First-principles data

Calculations on BiY4La4Sb3 in I4mm with r2SCAN meta-GGA yield a formation enthalpy of -0.99 eV atom⁻¹.